Computed values

Calculations on the tetragonal (P42/nmc) phase of ZrO2 doped with Gd on 6.25% of cation sites, with 1.56% of the O sites vacant for charge compensation (clamped to the polar phase's (001) plane at +2% biaxial strain, in its own lowest orientation, one quasi-random Zr30Gd2O63 cell) with HSE06 on r2SCAN+rVV10 geometries (remark: not checked against measurements; the tetragonal cell is distorted, and is tetragonal only on average; 4f levels left out) yield a theoretical band gap E_g (counting any defect levels) of 5.6 eV.
With HSE06 on r2SCAN+rVV10 geometries, we obtain for W-doped m-HfO2 (space group P21/c), 12.5% W and 6.25% charge-compensating vacancies on the cation sites (stress-free, one quasi-random Hf26W4O64 cell) (remark: not checked against measurements) a theoretical band gap E_g (counting any defect levels) of 4.1 eV.
Calculations on ZnO in the wurtzite structure (stress-free) with HSE06 on r2SCAN+rVV10 geometries (remark: this method missed its lab check) yield a theoretical band gap E_g of 2.6 eV.
Calculations on Pbca-ZrO2 (antipolar orthorhombic polymorph) (clamped to the polar phase's (111) plane at +3% biaxial strain, in its own lowest orientation) with DFT (PBEsol) (remark: not checked against measurements) yield a theoretical band gap E_g of 3.6 eV.
Calculations on wurtzite Al0.67Sc0.33N alloyed with Y at 12.5% of the cation sites (stress-free, one quasi-random Al26Sc16Y6N48 cell, uniform polarization reversal through the layered hexagonal structure) with HSE06 on r2SCAN+rVV10 geometries yield a theoretical band gap E_g (at the transition state) of 2.3 eV.
Calculations on a 5-layer stack of MoS2 in AbA BcB CaC BcB AbA stacking (sites lettered from the bottom, anions in capitals) with rev-vdW-DF2 with spin-orbit coupling (remark: not checked against measurements) yield a theoretical band gap E_g of 0.9 eV.
Calculations on a 5-layer stack of BN in Ab Ba Ac Cb Bc stacking (sites lettered from the bottom, anions in capitals) with rev-vdW-DF2 with spin-orbit coupling (remark: not checked against measurements) yield a theoretical band gap E_g of 4.0 eV.
With HSE06 on r2SCAN+rVV10 geometries, we obtain for an anatase-based superlattice with TiO2 and SnO2 layers parallel to the (001) plane (1 and 1 cation planes in turn, stress-free, space group I-4m2) (remark: not checked against measurements) a theoretical band gap E_g of 4.0 eV.
With DFT (r2SCAN), we obtain for P21/c Hf0.5Zr0.5O2 with 12.5% of the cations replaced by Gd, charge-balanced by O vacancies at 3.12% site concentration (stress-free, one quasi-random Hf14Zr14Gd4O62 cell) (remark: not checked against measurements; 4f levels left out) a theoretical band gap E_g (counting any defect levels) of 4.1 eV.
Calculations on the monoclinic polymorph of HfO2 (space group P21/c) (clamped to the polar phase's (001) plane at +1% biaxial strain, in its own lowest orientation) with r2SCAN+rVV10 (remark: not checked against measurements) yield a theoretical band gap E_g of 4.7 eV.
With DFT (LDA), we obtain for Hf0.5Zr0.5O2:Ge (6.25 cat%) in the monoclinic P21/c phase (clamped to the polar phase's (111) plane at +2% biaxial strain, in its own lowest orientation, one quasi-random Hf15Zr15Ge2O64 cell) (remark: not checked against measurements) a theoretical band gap E_g (counting any defect levels) of 3.5 eV.
Calculations on the tetragonal (P42/nmc) phase of HfO2 doped with Gd on 12.5% of cation sites, with 3.12% of the O sites vacant for charge compensation (clamped to the polar phase's (001) plane at 0% biaxial strain, in its own lowest orientation, one quasi-random Hf28Gd4O62 cell) with r2SCAN+rVV10 (remark: not checked against measurements; the tetragonal cell is distorted, and is tetragonal only on average; 4f levels left out) yield a theoretical band gap E_g (counting any defect levels) of 4.8 eV.
With HSE06 on r2SCAN+rVV10 geometries, we obtain for Dy/Ta-substituted TiO2 with the α-PbO2 crystal structure (1 Ti-site Dy and 1 Ti-site Ta per 8 f.u.) (lowest arrangement found, stress-free, space group C2) (remark: not checked against measurements; the α-PbO2-type cell is partly reconstructed; the α-PbO2-type cell's phonons weren't tested; 4f levels left out) a theoretical band gap E_g of 4.4 eV.
Calculations on the tetragonal (P42/nmc) phase of Hf0.5Zr0.5O2 doped with Be on 3.12% of cation sites, with 1.56% of the O sites vacant for charge compensation (clamped to the polar phase's (111) plane at -2% biaxial strain, in its own lowest orientation, one quasi-random Zr16Hf15BeO63 cell) with r2SCAN+rVV10 (remark: not checked against measurements; the tetragonal cell is distorted, and is tetragonal only on average) yield a theoretical band gap E_g (counting any defect levels) of 4.5 eV.
Calculations on Lu-substituted Al0.67Sc0.33N in the rocksalt structure (Lu cation-site fraction 16.7%) (stress-free, one quasi-random Al24Sc16Lu8N48 cell) with HSE06 on r2SCAN+rVV10 geometries (remark: this method missed its lab check) yield a theoretical band gap E_g (counting any defect levels) of 1.7 eV.
Calculations on the polar Pca2₁ phase of Hf0.5Zr0.5O2 with 6.25 cat.% Ce ((111) film at -2% biaxial strain, one quasi-random Hf15Zr15Ce2O64 cell, uniform polarization reversal through the tetragonal structure) with HSE06 on r2SCAN+rVV10 geometries yield a theoretical band gap E_g (at the transition state) of 4.3 eV.
With HSE06 on r2SCAN+rVV10 geometries, we obtain for zinc blende ZnO with Mg on 16.7% of the cation sites (stress-free, one quasi-random Zn40Mg8O48 cell) (remark: this method missed its lab check) a theoretical band gap E_g (counting any defect levels) of 2.8 eV.
With HSE06 on r2SCAN+rVV10 geometries, we obtain for the perovskite modification of SrTiO3 ((001) film at +1% biaxial strain, space group Ima2) (remark: not checked against measurements) a theoretical band gap E_g of 3.6 eV.
With HSE06 on r2SCAN+rVV10 geometries, we obtain for wz-GaN:Mg,Hf with 16.7% Mg and 16.7% Hf as percentages of all cation sites (stress-free, one quasi-random Ga32Mg8Hf8N48 cell, lowest unconstrained path found for polarization reversal in 48 formula units) a theoretical band gap E_g (at the transition state) of 2.9 eV.
Calculations on Pca2₁ Hf0.5Zr0.5O2 with 6.25% Al on cation sites, compensated by vacancies on 1.56% of O sites ((111) film at +1% biaxial strain, one quasi-random Hf15Zr15Al2O63 cell) with DFT (PBEsol) (remark: not checked against measurements) yield a theoretical band gap E_g (counting any defect levels) of 3.5 eV.
Calculations on wurtzite AlN with Sc on 33.3% of the cation sites, with the dopants filling whole columns along c (stress-free, Al32Sc16N48 cell) with DFT (r2SCAN) (remark: the same calculation in HSE06 missed its lab check) yield a theoretical band gap E_g (counting any defect levels) of 3.7 eV.
With HSE06 on r2SCAN+rVV10 geometries, we obtain for hexagonal BiScO3 with 4H stacking (stress-free, space group P31c) (remark: not checked against measurements; the 4H hexagonal cell's phonons weren't tested) a theoretical band gap E_g of 4.5 eV.
With r2SCAN+rVV10, we obtain for AlN with 50% cation-site Sc doping in the layered-hexagonal (h-BN-type) phase, layers held planar (stress-free, one quasi-random Al24Sc24N48 cell) (remark: the same calculation in HSE06 missed its lab check) a theoretical band gap E_g (counting any defect levels) of 1.4 eV.
Calculations on Si-doped tetragonal Hf0.5Zr0.5O2 (P42/nmc) with 6.25% of the cation sites substituted (clamped to the polar phase's (111) plane at -2% biaxial strain, in its own lowest orientation, one quasi-random Hf15Zr15Si2O64 cell) with HSE06 on r2SCAN+rVV10 geometries (remark: not checked against measurements; the tetragonal cell is distorted, and is tetragonal only on average) yield a theoretical band gap E_g (counting any defect levels) of 5.8 eV.
Calculations on rutile TiO2 ((110) film strained 25% of the way to the lattice of SnO2, space group Imma) with HSE06 on r2SCAN+rVV10 geometries (remark: not checked against measurements; its symmetry isn't settled) yield a theoretical band gap E_g of 3.4 eV.
With HSE06 on r2SCAN+rVV10 geometries, we obtain for rutile TiO2 with 6 Zr for Ti in 8 formula units (one quasi-random cell, stress-free, space group Cm) (remark: not checked against measurements) a theoretical band gap E_g of 4.3 eV.
With HSE06 on r2SCAN+rVV10 geometries, we obtain for monoclinic (P21/c) Hf0.5Zr0.5O2 with In on 12.5% of the cation sites and Nb on 12.5% of the cation sites (stress-free, one quasi-random Hf12Zr12In4Nb4O64 cell) (remark: not checked against measurements) a theoretical band gap E_g (counting any defect levels) of 4.4 eV.
Calculations on polar orthorhombic (Pca21) HfO2 with Sr on 3.12% of the cation sites and compensating vacancies on 1.56% of the O sites ((111) film at -2% biaxial strain, one quasi-random Hf31SrO63 cell, lowest unconstrained path found for polarization reversal in 32 formula units) with HSE06 on r2SCAN+rVV10 geometries yield a theoretical band gap E_g (at the transition state) of 5.4 eV.
Calculations on wz-GaN:Zn,Ta with 16.7% Zn and 8.33% Ta as percentages of all cation sites (stress-free, one quasi-random Ga36Zn8Ta4N48 cell, lowest unconstrained path found for polarization reversal in 48 formula units) with HSE06 on r2SCAN+rVV10 geometries yield a theoretical band gap E_g (at the transition state) of 2.6 eV.
With rev-vdW-DF2, we obtain for CuBr2 (cupric bromide) in C2/m (remark: has imaginary modes; open d shells are described poorly without a U; on a k-mesh that can miss the band edges) a theoretical band gap E_g of 0.0 eV.
Calculations on the tetragonal (P42/nmc) phase of ZrO2 doped with Sr on 9.38% of cation sites, with 4.69% of the O sites vacant for charge compensation (stress-free, one quasi-random Zr29Sr3O61 cell) with HSE06 on r2SCAN+rVV10 geometries (remark: not checked against measurements; the tetragonal cell is distorted, and is tetragonal only on average; nearer to cubic than to tetragonal) yield a theoretical band gap E_g (counting any defect levels) of 5.2 eV.
With DD-PBE0 on r2SCAN+rVV10 geometries, we obtain for La/Al co-substituted Sr3Ti2O7 (Ruddlesden-Popper phase, 1 La replacing Sr and 1 Al replacing Ti in 2 f.u.) (lowest arrangement found, stress-free, space group Amm2) (remark: not checked against measurements) a theoretical band gap E_g of 3.8 eV.